{"formula": "gas-phase dissociative ionization e⁻ + ReMe → Re + CH3⁺ + 2 e⁻", "xc": "ωB97M-V//ωB97X-D3(BJ)", "remark": "not checked against measurements", "E_th (thermochemical, 0 K) [eV]": 11.78}
{"formula": "wurtzite AlN with Mg on 33.3% of the cation sites and V on 16.7% of the cation sites", "case": "stress-free, one quasi-random Al24Mg16V8N48 cell, single domain", "xc": "HSE", "remark": "the same calculation in r2SCAN+rVV10 missed its lab check", "d31 [pm/V]": -5.4, "d15 [pm/V]": -1.5}
{"formula": "Cu", "sg": "Fm-3m", "case": "He migration by the interstitial mechanism, path: the lowest for long-range travel", "xc": "GGA-PBEsol", "remark": "this method missed its lab check", "lowest principal value of the elastic dipole difference, saddle point minus orientation-averaged ground state (positive = expansive) [eV]": -2.0, "intermediate principal component of the activation elastic dipole, saddle point minus orientation-averaged ground state (positive if it expands the crystal) [eV]": 0.7, "maximum eigenvalue of the elastic dipole difference P_saddle − ⟨P_gs⟩, with ⟨ ⟩ the average over orientations (positive = expansive) [eV]": 0.7}
{"formula": "Cr dopant on the Al sublattice at the (21-30)-plane 180° domain wall in wurtzite AlN", "case": "IDB* domain wall, kink-to-kink distance 2½ cells, step carried by the kinks already present, charge state q = 0, planar defect density of 1 per 82 Å² of wall", "xc": "r²SCAN+rVV10", "remark": "not checked against measurements", "defect–wall interaction energy, with attraction counted as positive [eV]": 0.227, "magnitude of the energy change of the defect from one domain to the other [eV]": 0.000}
{"formula": "β-Si3N4", "sg": "P63/m", "case": "Y on Si's site, in its lowest form at each charge", "xc": "r²SCAN", "remark": "the supercell may bias an open shell's anisotropy; not checked against measurements", "formation energy sensitivity to equibiaxial tensile strain in the (001) plane for the defect with charge 0, ∂E_form/∂ε [meV/%]": -420, "minimum ∂E_form/∂ε over orientations, uniaxial tension along [100] with lateral relaxation, charge state 0 [meV/%]": -202, "strain sensitivity of the defect formation energy under [100] uniaxial tensile stress, signed maximum over orientations (q = 0) [meV/%]": -61}
{"formula": "NH2NH* on PhEt-covered Mo(110) (1.7 PhEt nm⁻²)", "case": "1.75 nm² cell, PhEt: ethylbenzene", "xc": "optB88-vdW//rev-vdW-DF2", "remark": "the same calculation in rev-vdW-DF2 missed its lab check on clean surfaces; the search may have missed a lower arrangement of the layer", "formation energy w.r.t. NH3(g) + H2(g) [eV]": -0.16}
{"formula": "O-site N dopant in a-InGaZnO4", "case": "original O coordination: 1 Ga at 1.90 Å, 1 Zn at 2.13 Å, 2 In at 2.18 and 2.25 Å, electron chemical potential at the CBM, referred to half a molecule each of N2 and O2", "xc": "DD-PBE0", "remark": "a learned potential made the glass; not checked against measurements, and a related check on crystals missed; a single hole may be bound too weakly; one site in one model", "energy of formation for charge state 0 [eV]": 4.84}
{"formula": "hexagonal Ti2AlN", "sg": "P63/mmc", "case": "hydrogen interstitial, alternative low-energy position, H with 3 Ti, 3 Al and 1 N neighbors, 2.03 Å from the closest Ti site of the perfect crystal", "xc": "RPBE on rescaled r²SCAN geometries", "remark": "not checked against measurements", "ΔE without ZPE vs. the lowest-energy r2SCAN site (H next to 1 Al and 3 Ti) [eV]": 0.03}
{"formula": "substitutional La on the Hf site with a paired O vacancy at the 180° domain boundary on the (110) plane in polar Pca2₁ Hf0.5Zr0.5O2", "case": "with the tetragonal pattern reversed and the polar layers in register, cations ordered in planes that alternate along c, charge +1, defect at (0, 0, 0) and (0.25, -0.25, 0.25) of the non-polar parent's cell, 3-fold O site, one defect per 74 Å² of wall, wall moving with oxygen crossing the cation plane", "xc": "HSE06 on r²SCAN+rVV10 geometries", "remark": "not checked against measurements; depends on the cell's width", "total barrier to moving the same area of domain wall with no defect present [eV]": 0.283}
{"formula": "fluorinated wurtzite ZnO(10-10), with 11.9 F per nm²", "case": "reaction Zn* + 2 F* + 2 HNMe2(g) → Zn vacancy + Zn(NMe2)2(g) + 2 HF(g) at a top Zn atom (originally bonded to 4 F and 1 O), 1.34 nm² cell", "xc": "ωB97M-V//r²SCAN+rVV10", "remark": "r2SCAN+rVV10 missed its lab check on which materials etch; the last uptake includes an O atom's return to its site; the surface is metastable, as it has a lower form", "ΔE_rxn per atom removed (overall reaction) [eV]": 3.94}
{"formula": "β-Ga2O3", "case": "gallium-site germanium neighboring a vacancy on the gallium sublattice, charge 0, spin 1, on the Ga site with 4 O at a mean 1.84 Å and the Ga site with 4 O at a mean 1.84 Å, about C2h symmetry, nucleus: Ga with 6 O at 1.92 to 2.11 Å, 3.47 Å from the atom with the most spin, mean of 2 alike", "xc": "r²SCAN on HSE06 geometries", "C_Q(⁶⁹Ga) [MHz]": 12.6, "local spin population from Voronoi analysis [electrons]": -0.001}
{"formula": "amorphous In-Ga-Zn oxide (In:Ga:Zn = 3:1:1)", "case": "In atom (bonded to 6 O at 2.15 to 2.28 Å), defect-free, quenched sample 2", "xc": "LAK on r²SCAN geometries", "remark": "such values missed their lab check, which had only other elements; a learned potential made the glass", "indium-115 quadrupolar coupling C_Q [MHz]": -102}